The 108 O atoms in a-In-Ga-O (cation ratio In:Ga = 3:1) (no defects, quench #6) was studied in r2SCAN (remark: such values missed their lab check; a learned potential made the glass), where its mean size of the quadrupole coupling C_Q of ¹⁷O (over all) equals 3.43 MHz, its mean size of the quadrupole coupling C_Q of ¹⁷O (over the 50 bonded to 3 metals) equals 4.78 MHz and its mean size of the quadrupole coupling C_Q of ¹⁷O (over the 57 bonded to 4 metals) equals 2.25 MHz.
Within B3LYP-D4/C-PCM with no outer waters, the [Cr(SO₄)₂(H₂O)₄]⁻ anion in water (octahedral, quartet, ligand bound by 2 sulfuryl O; ligand, in any protonation state: sulfate) is found to have a O-H bond length of the most positive H of 0.972 Å, a zero-point energy of 362.2 kJ/mol and a coordination number of Cr of 6.
A Si atom (bonded to 4 N at 1.65 to 1.86 Å; 3.3 Å from the defect's centre; 5.1 Å into the amorphous Si3N4 from the interface at the metal face (0001) of Al0.25Ga0.75N) at interstitial H (charge +1; 4.7 Å into the amorphous Si3N4 from the interface at the N face (000-1) of Al0.25Ga0.75N) in a stack of Al₀.₂₅Ga₀.₇₅N capped with Si₃N₄ on its polar surfaces was studied in HSE06 ΔSCF (remark: atoms' shifts narrowly missed their lab check; one small model of the interface; the frozen core made Si's shifts 12% too large in test molecules), where its core-level Si 2p binding-energy shift (relative to the mean line inside the amorphous Si3N4 without the defect) equals 0.69 eV.
The I adatom on the (111) surface of copper (Cu) [Fm3̄m] (non-reconstructed (557) slab, terraces 12.4 Å across, I at the (100)-type close-packed step, line density 1/(7.6 Å), I–Cu bonds: 2 to the step edge, 2 to the step foot, 1 to the terrace) was studied in r2SCAN+rVV10 on rescaled PBEsol geometries (remark: not checked against measurements), where its energy relative to its best terrace site equals -0.11 eV.
Within r2SCAN, an O atom (bonded to 1 Ga and 2 Zn; 1.59 Å from the defect) at interstitial H (charge -1; as a hydroxyl; nearest metals Zn at 2.4 Å, Ga at 2.4 Å, Zn at 2.5 Å, Zn at 2.7 Å and Zn at 2.7 Å) in amorphous Ga-Zn oxide (Ga:Zn = 1:5) (remark: such values missed their lab check; a learned potential made the glass; metals trap two of the electrons, and in HSE06 such forms are almost never as stable as charge +1; includes a lasting rearrangement of the glass) is found to have a quadrupole coupling C_Q of ¹⁷O of 3.93 MHz and a field-gradient asymmetry η of 0.42.
the polar Pca2₁ phase of HfO₂ with 6.25 cat.% La and compensating vacancies on 1.56% of O sites ((111) epitaxial film, biaxial strain of -3%, alloy modelled by one Hf₃₀La₂O₆₃ SQS, spatially uniform switching by oxygen transit through the metal planes, via Pbcm) was studied in HSE06 on r2SCAN+rVV10 geometries (remark: not checked against measurements), where its switching barrier equals 152.7 meV per formula unit.
Within LDA on r2SCAN+rVV10 geometries, a 180° ferroelectric domain wall lying in the (101̄0) plane of wurtzite Ga₀.₈₃₃La₀.₁₆₇N (IDB* zigzag wall, one random alloy configuration, 216-site supercell) (remark: not checked against measurements) is found to have a wall energy of 218 mJ/m² and a mean barrier for the wall to move one step, held flat of 483 mJ/m².
An O atom (bonded to 3 In and 1 Zn; 3.21 Å from the defect) at an O vacancy holding two H (charge 0; as two H on metals; the missing O was bonded to 4 In; nearest metals In at 2.1 Å, In at 2.3 Å, In at 2.4 Å, In at 2.8 Å and Zn at 3.7 Å) in a-In-Zn-O (cation ratio In:Zn = 2:1) was studied in HSE06 on r2SCAN geometries (remark: such values missed their lab check; a learned potential made the glass; the sign means little, as η is near 1), where its quadrupole coupling C_Q of ¹⁷O equals 1.63 MHz.
An O atom (bonded to 3 In and 1 Zn; to 2 In and 1 Zn without the defect; 3.00 Å from the defect) at an O vacancy (charge +2; the missing O was bonded to 4 In; nearest metals In at 2.4 Å, In at 2.4 Å, In at 2.5 Å, In at 2.6 Å and Zn at 3.7 Å) in amorphous In-Zn oxide (In:Zn = 5:1) was studied in r2SCAN (remark: such values missed their lab check; a learned potential made the glass; the sign means little, as η is near 1), where its quadrupole coupling C_Q of ¹⁷O equals -2.74 MHz and its field-gradient asymmetry η equals 0.99.
Within HSE06-D3(BJ)//r2SCAN+rVV10, the etch step (*Si)2(*SiBr)SiBr + HF(g) → (*Si)2SiBrF + *SiHBr (HF breaking the Si-Si dimer bond) on Si(100)-(2×1):Br with one Br per dimer atom (1.18 nm² slab model) (remark: its k-points omit Γ, so the gap may be too wide) is found to have a calculated gap of the thin slab with its surface states (before the step) of 1.93 eV, a highest occupied level of the slab (before the step, relative to vacuum) of -6.26 eV, a lowest unoccupied level of the slab (before the step, relative to vacuum) of -4.33 eV, a calculated gap of the thin slab with its surface states (at the transition state) of 1.97 eV and a calculated gap of the thin slab with its surface states (with the products adsorbed) of 1.96 eV.
Co diffusion along the [11̄00] symmetric tilt boundary with a (112̄2) boundary plane in hcp Ru was studied in PBEsol (remark: the same calculation in r2SCAN missed its lab check), where its segregation energy from its most stable site in bulk Ru (negative if bound) equals -0.10 eV.
Within DD-PBE0 on HSE06 geometries, Mg on C's site next to Si on C's site in C [Fd-3m] (charge +1, spin 1/2, about Cs symmetry, nucleus: Mg with 9 C at 1.82 to 2.12 Å and 1 Si at 2.23 Å, part of the defect, 1.85 Å from the atom with the most spin) (remark: probably depends on the cell's size; the isotropic part lacks core polarization) is found to have an isotropic ²⁵Mg hyperfine coupling a of 0.83 MHz and an axial ²⁵Mg hyperfine coupling b (A∥ = a + 2b) of -1.88 MHz.
B on Ga's site next to Be on Ga's site in wurtzite GaN [P63mc] (charge 0, Cs symmetry, local vibrational mode: the highest of 11, shared by the defect's Be and B) was studied in RPBE at r2SCAN's lattice, where its harmonic wavenumber equals 809 cm-1.
Within r2SCAN ΔSCF on r2SCAN+rVV10 geometries, an N atom (in C6H16HfN2O; bonded to 2 C and Hf; N-C 1.44 to 1.45 Å, N-Hf 2.16 Å) of the adsorbed product of the step O-Hf(NEtMe)3* + O → O-HfO(NEtMe)2* + NEtMe (earlier: Hf(NEtMe)4 binds at O-H and loses NEtMe as HNEtMe) on α-cristobalite SiO2(101) with 4.9 single silanols per nm² (coverage 0.61 per nm²) (remark: not checked against measurements; the product may have lower forms; about the mean of a spin-split line) is found to have an initial-state part of the N 1s shift (relative to N bonded to 2 C and Hf in gaseous Hf(NEtMe)4) of 2.93 eV.
Within r2SCAN+rVV10, (Ca, Ti) co-doped layered hexagonal AlN with 16.7% Ca and 16.7% Ti on the cation sites, layers held flat (in-plane cell vectors of the wurtzite phase's (0001) plane scaled by -2% biaxial strain, one special quasi-random Al₃₂Ca₈Ti₈N₄₈ cell) is found to have a volume per cation site of 20.44 Å³, a c/a ratio of 1.461 and a mean in-plane stress (positive if tensile) of -37.8 GPa.
A substitutional cerium impurity at the indium site in zinc-blende indium phosphide [F4̄3m] was studied in HSE06 (remark: not checked against measurements), where its only stable charge equals 0.00 e.
the polar Pca2₁ phase of Hf₀.₅Zr₀.₅O₂ with 3.12 cat.% Ba and compensating vacancies on 1.56% of O sites (-2% biaxial strain relative to the polar phase's (001) plane, lowest-energy orientation for this phase, one Zr₁₆Hf₁₅BaO₆₃ SQS cell) was studied in LDA (remark: not checked against measurements), where its shortest edge of the pseudocubic cell equals 4.899 Å, its middle edge of the pseudocubic cell equals 5.113 Å and its longest edge of the pseudocubic cell equals 5.236 Å.
Within PBE0-D3(BJ) on r2SCAN+rVV10 geometries, the reaction Y-O + HCl → Y-Cl + H-O of one molecule with one Y-O bond in a-Y₂O₃ (for cleavage of one 2.19 Å bond selected for a low transition-state energy, where the attacked Y has 6 O neighbors and the departing O has 3 Y neighbors, with angles of 113° and 124° to the bond at that O) (remark: a learned potential made the glass; the molecule falls apart with no barrier; the attacked bond doesn't fully break) is found to have a calculated gap of the cell at Γ (in the product) of 5.94 eV.
Within HSE06, a substitutional ruthenium impurity at the titanium site in rhombohedral barium titanate is found to have an emission width at 300 K (electron capture at charge +1) of 0.64 eV.
Within RPBE on r2SCAN+rVV10 geometries, the Ag(001)/P4mm-PbZr₀.₅Ti₀.₅O₃(001)/Ag(001) junction in short circuit (16 cation planes thick, ending in (Zr,Ti)O2 below and PbO above, ordered alloy, fcc Ag strained to fit the film, single domain, at the top electrode) (remark: the same calculation in r2SCAN+rVV10 missed its lab check; sensitive to the k-mesh; an interface reacted; a band edge may be pinned at the Fermi level; includes any change in the interface's bonding) is found to have a change in the electron barrier on polarization switching (pointing away from the electrode minus toward it) of 0.33 eV.
Within PBEsol ΔSCF on r2SCAN+rVV10 geometries, a surface Al atom (bonded to 5 O, and to Cl of the adsorbate; level with the adsorbate-free surface's top heavy atom) beside reacted SiMe3Cl (split into C3H9Si (on O) and Cl (on Al)) on clean α-Al₂O₃(11̄02) (θ = 0.82 nm⁻²) (remark: its lab check passed, but had no case like this; other products may be lower) is found to have a core-level Al 2p3/2 binding-energy shift (relative to the substrate's own line) of -0.06 eV.
an As vacancy near the interface of pseudomorphic In0.5Al0.5As on In0.5Ga0.5As(001) (5.1 Å into the In0.5Al0.5As from interface 1, at a site bonded to 2 Al + 2 In) was studied in TASK (remark: one site in one model; one charge is only metastable; the defect moves or rebonds away from this site; includes a wider rearrangement of the stack; not converged with the cell's size; the same calculation in HSE06 missed its lab check), where its transition level above valence band of In0.5Ga0.5As (-2/-3) equals 1.09 eV.
Within LAK on r2SCAN geometries, hexagonal wurtzite-phase CdS, space group P6₃mc (No. 186), with Cl on 6.25% of the S sites (1.2×10^21 cm^-3) (neutral dopants in a periodic supercell, lattice constants fixed at the undoped r2SCAN+rVV10 values, without SOC) (remark: not checked against measurements) is found to have a Fermi level above the conduction band edge (undoped host with as many electrons in jellium) of 1.286 eV.
Within r2SCAN, a substitutional copper dopant in molybdenum (Mo) [Im3̄m] (108 atoms in the defect-free supercell) is found to have a Bader charge of Cu of -0.39 e, a shortest Cu-Mo distance of 2.75 Å, a displacement of Cu off the lattice site of 0.00 Å, a coordination number of Cu of 8, a relaxation volume of -3.0 Å³ and an isotropic value of the elastic dipole tensor of -5.0 eV.
Within r2SCAN molecular dynamics, the recoil ejection of SiO from the surface of β-Si₃N₄(101̄0), initially bare, with 2 N replaced by 3 O at 3.0 per nm² (13.9 eV recoil along the outward surface normal applied to SiO as a unit, bridging ligands included, 2 Si-N, 1 Si-O and 1 O-Si surface bonds, Si 0.88 Å beneath the topmost atom, 1.32 nm² supercell, T = 0 K, single MD trajectory, fragment taken as the kicked atoms with any ligands carried along, less any that detached) is found to have a kinetic energy of the departing fragment along the normal (at 7.15 fs) of 10.72 eV, a kinetic energy of the departing fragment along the normal (at 15.75 fs) of 6.25 eV, a kinetic energy of the departing fragment along the normal (at 27.02 fs) of 3.11 eV, a kinetic energy of the departing fragment along the normal (at 43.82 fs) of 1.66 eV, a kinetic energy of the departing fragment along the normal (at 63.62 fs) of 1.03 eV and a kinetic energy of the departing fragment along the normal (at 86.82 fs) of 1.14 eV.
an O vacancy near the interface of orthorhombic HfO2(100) on amorphous SiO2 (5.9 Å into the amorphous SiO2 from interface 2, at a site bonded to 2 Si) was studied in r2SCAN (remark: one site in one model; the same calculation in HSE06 missed its lab check), where its transition level above valence band of orthorhombic HfO2 (+2/0) equals 0.77 eV.
A C atom (in C2H6N; bonded to 3 H and N; one of 2 alike) of reacted Ti(NMe2)4 (split into C6H18N3Ti (on O and Zn) and C2H6N (on Ga)) on bare amorphous InGaZnO4 (coverage 0.86 per nm²) was studied in r2SCAN ΔSCF on r2SCAN+rVV10 geometries (remark: not checked against measurements; one small patch, and a learned potential made the glass; other products may be lower), where its core-level C 1s binding-energy shift (relative to C bonded to 3 H and N in gaseous Ti(NMe2)4, a mean over 8 such atoms) equals 0.24 eV, its initial-state part of the C 1s shift (relative to C bonded to 3 H and N in gaseous Ti(NMe2)4, a mean over 8 such atoms) equals 1.25 eV and its final-state (screening) part of the C 1s shift (relative to C bonded to 3 H and N in gaseous Ti(NMe2)4, a mean over 8 such atoms) equals -1.01 eV.
Rh(hfac)(CO)2 adsorbed on Rh(211) precovered with 5.6 CO per nm² (1.78 nm² cell, hfac: hexafluoroacetylacetonate) was studied in rev-vdW-DF2, where its net Bader charge on the adsorbate equals -0.56 e, its work function change on adsorption equals 0.00 eV and its highest harmonic wavenumber of the adsorbate equals 2991 cm-1.
Within HSE06 on r2SCAN geometries, an O atom (bonded to 2 In and 2 Zn; 3.82 Å from the defect) at an O vacancy holding one H (charge -1; as H on metal; the missing O was bonded to 2 In and 2 Zn; nearest metals In at 1.7 Å, In at 2.0 Å, Zn at 2.3 Å, Zn at 2.9 Å and Ga at 3.6 Å) in amorphous indium gallium zinc oxide with an atomic ratio of In:Ga:Zn = 5:1:3 (remark: such values missed their lab check; a learned potential made the glass; it may ionize in a larger cell; metals trap two of the electrons, and in HSE06 such forms are almost never as stable as charge +1) is found to have a quadrupole coupling C_Q of ¹⁷O of -2.14 MHz.
An O atom (bonded to 2 In and 2 Zn at 2.02 to 2.23 Å) in amorphous In-Ga-Zn oxide (In:Ga:Zn = 5:1:6) (defect-free, quenched sample 5) was studied in r2SCAN (remark: such values missed their lab check; a learned potential made the glass), where its quadrupole coupling C_Q of ¹⁷O equals 2.94 MHz and its field-gradient asymmetry η equals 0.38.
the aqueous In(OH)₂(H₂O)-OIn(OH)₂(H₂O) + OH⁻ reaction (In–O cleavage, In₂O₃ cluster model) (3 additional explicit water molecules, 1 M etchant, hydrolysis) was studied in r2SCAN-D4/SMD//B3LYP-D4 (remark: this method missed its lab check; the change with temperature is unreliable; the metal has fewer neighbors than in many solids, so may react far more easily than its film; the metal may hold too few waters; ωB97M-V's barriers on metals are below measured ones; forms with a further bridge, which can be much lower, were left out), where its log10 of the Eyring rate per bond in s⁻¹ (80 °C, 1 mol/L of etchant) equals 8.2.
Within DD-PBE0 on HSE06 geometries, Se on O's site in β-Ga2O3 [C2/m] (charge +1, spin 1/2, on the O site with 3 Ga at a mean 1.91 Å, about C1 symmetry, nucleus: Ga with 5 O at 1.91 to 2.07 Å and 1 Se at 2.51 Å, 2.51 Å from the atom with the most spin) (remark: this charge is never the stable one) is found to have a quadrupole coupling eQVzz/h of ⁶⁹Ga of -6.87 MHz and a net spin on the atom (in its Voronoi cell) of 0.042 electrons.